Calculated properties

GW (G0W0 from r2SCAN) gives Na2Pb2S3 (sodium lead sulfide) [C2/m] a calculated E_gap of 2.15 eV.